Calculated properties

| formula | space group | case | functional | remark | result | experiment |
|---|---|---|---|---|---|---|
| Ag2HgSnS2Se2 | Fmm2 | - | r2SCAN+rVV10 | - | calculated gap between the highest occupied and lowest unoccupied levels 0.000 eV | - |
| MgLaY | - | (100) film, about 8 Å thick, with Cd for the outermost Mg | HSE12s+SOC | - | calculated bandgap energy 0.0 eV | - |
| Rb<sub>2</sub>OsF<sub>2</sub>Br<sub>4</sub> | No. 12 | - | HSE06 hybrid DFT | - | calculated widest band gap in the vicinity of the Fermi level 2.224 eV; calculated gap between the highest occupied and lowest unoccupied levels 2.224 eV; largest on-site spin moment 1.181 μB | - |
| (010) AlCu surface | No. 11 | 10.0 Å thin film | HSE12 | - | density of states within about 0.2 eV of the Fermi energy 0.277 states/eV per atom | - |
| Ba<sub>5</sub>SbP<sub>2</sub> | No. 69 | As incorporated on the P sublattice, site fraction 1/8 | DFT (PBEsol) | - | density of states within about 0.4 eV of the Fermi energy 0.610 states/eV per atom | - |
| K<sub>3</sub>ZnF<sub>6</sub> | No. 87 | neutral Li interstitial, 30 atoms per supercell | HISS | - | density of states within about 0.4 eV of the Fermi energy 0.339 states/eV per atom | - |
| SrSn<sub>2</sub>Te<sub>3</sub> | No. 26 | Ge incorporated on the Sn sublattice (6-fold site), site fraction 1/8 | DFT (PBEsol) | - | substitutional energy 0.4 eV | - |
| LaZr2Sn | Cmcm | (001) surface, 6.6 Å film | AM05 | - | density of states within about 0.2 eV of the Fermi energy 1.312 states/eV per atom | - |
| ZrSnS<sub>3</sub>Se | No. 31 | sheet, 5 layers thick | r2SCAN+D3(BJ) | doubtful | electron affinity χ 6.2 eV | - |
| (100) Zn<sub>2</sub>SnGeAs<sub>4</sub> surface | No. 82 | 8.6 Å thin film | HSEsol | - | electron affinity χ 4.7 eV | - |
| (110) Mn<sub>5</sub>Fe<sub>2</sub>Ni<sub>3</sub> surface | No. 65 | 6.9 Å thin film | HSE06 hybrid DFT | doubtful: it includes the strain energy of another functional's geometry | surface formation energy 2.1 J/m² | - |
| (10-11) Au<sub>3</sub>AgSn<sub>3</sub> surface | No. 148 | 12.9 Å thin film | HSE06 hybrid DFT | - | density of states within about 0.2 eV of the Fermi energy 0.371 states/eV per atom | - |
| Fe<sub>4</sub>RhPd<sub>4</sub> | No. 139 | - | r2SCAN meta-GGA | - | density of states within about 0.2 eV of the Fermi energy 0.639 states/eV per atom; spin polarization near the Fermi level -53.50 %; largest on-site spin moment 3.332 μB | - |
| RuCu3Al6 | P3m1 | Cd substituting for Al (site 1 of 6), 1 in 18 | DFT-LDA | doubtful: it includes the strain energy of another functional's geometry | substitutional energy 0.8 eV | - |
| HFeO2 | P1 | Zn substituting for Fe (site 2 of 2), 1 in 16 | r2SCAN+rVV10 | - | lattice parameter along the a axis 3.078 Å; lattice constant b 3.810 Å; lattice parameter c 6.393 Å; average nearest-neighbor distance at the 6-coordinate dopant site 2.109 Å; relative change in volume per atom -0.175 % | - |
| (100) Sc<sub>2</sub>Ti<sub>2</sub>Ge<sub>2</sub>N surface | No. 139 | 8.0 Å thin film | PET-MAD-S 1.6 (machine-learned potential) | - | surface formation energy 1.8 J/m² | - |
| Cd<sub>3</sub>ZnSTe<sub>2</sub>Se | No. 6 | - | r2SCAN meta-GGA | - | V/N 29 Å3/atom | - |
| Nb<sub>2</sub>W<sub>3</sub>Mo<sub>4</sub> | No. 164 | - | DFT (PBEsol) | - | V/N 16 Å3/atom | - |
| ZnSiN<sub>2</sub> (zinc silicon nitride) | No. 160 | neutral interstitial Zn, vs. pure elements, 28 atoms/cell | HSE06+D3(BJ) | doubtful: it includes the strain energy of another functional's geometry | defect formation enthalpy ΔH<sub>f</sub> 5.2 eV | - |
| (010) Ca<sub>2</sub>AlSi surface | No. 38 | 15.5 Å thin film | HSE06 hybrid DFT | - | work function Φ 3.4 eV | - |
| TaMo7 | P4/mmm | - | r2SCAN meta-GGA | - | lattice parameter along the a axis 4.476 Å; lattice parameter c 6.347 Å | - |
| CaCoSb<sub>2</sub> | No. 129 | - | r2SCAN+rVV10 | - | density of states within about 0.4 eV of the Fermi energy 0.536 states/eV per atom; spin polarization near the Fermi level -8.69 %; largest on-site spin moment 1.039 μB | - |
| La<sub>3</sub>Cu<sub>4</sub>Al<sub>4</sub> | No. 121 | Ni incorporated on the Cu sublattice, site fraction 1/12 | DFT-LDA | doubtful: it includes the strain energy of another functional's geometry | substitutional energy -0.1 eV | - |
| In<sub>2</sub>Al<sub>6</sub>AsSb<sub>7</sub> | No. 156 | neutral missing Sb atom (site 5 of 7), 48 atoms per supercell | N12-SX | - | calculated gap between the highest occupied and lowest unoccupied levels 0.000 eV | - |
| InSbSe<sub>3</sub> | - | sheet | EV93 | - | calculated widest band gap in the vicinity of the Fermi level 0.654 eV; calculated gap between the highest occupied and lowest unoccupied levels 0.654 eV | - |
| AlSb (aluminum antimonide) | No. 216 | - | DD-RSH-CAM | - | calculated widest band gap in the vicinity of the Fermi level 1.781 eV; calculated gap between the highest occupied and lowest unoccupied levels 1.781 eV | band gap 1.6 eV (zincblende, 0 K) |
| K<sub>3</sub>CuC<sub>4</sub>N<sub>4</sub> | No. 161 | neutral missing Cu atom, vs. pure elements, 48 atoms/cell | DFT (PBEsol) | - | defect formation enthalpy ΔH<sub>f</sub> 4.5 eV | - |
| HfIrSn | F-43m | (110) surface, 4.5 Å film | r2SCAN meta-GGA | - | work function Φ 4.3 eV | - |
| (010) La<sub>2</sub>PdNiCu surface | No. 11 | 6.2 Å thin film | HSE06 hybrid DFT | - | calculated bandgap energy 0.0 eV | - |
| La2Pd4InAl | P-3m1 | - | MS1 | doubtful: it includes the strain energy of another functional's geometry | ΔH<sub>f</sub> -0.9 eV atom⁻¹ | - |
| AgCu2AsSe3S | Cm | - | HSE06 hybrid DFT | doubtful: it includes the strain energy of another functional's geometry | excess enthalpy over a mechanical mixture of I-42m AgCu<sub>2</sub>AsS<sub>4</sub> and I-42m AgCu<sub>2</sub>AsSe<sub>4</sub> 1.762 meV/atom | - |
| BaTeS<sub>3</sub> | No. 62 | - | SG4 | - | calculated lowest direct bandgap 2.105 eV | - |